{"formula": "monoclinic HfO₂(001) hydroxylated to 7.6 bridged OH groups/nm²", "case": "C atom (bonded to H and 2 C) of intact adsorbed acetylacetone (enol), adsorbed at a surface density of 0.95 × 10¹⁴ per cm²", "xc": "r2SCAN ΔSCF on r2SCAN+rVV10 geometries", "remark": "its lab check passed, but had no case like this; at best metastable, as a reacted form is lower", "C 1s core-level binding energy (CLBE, from the surface's pre-adsorption vacuum level, aligned to one measured peak) [eV]": 289.81}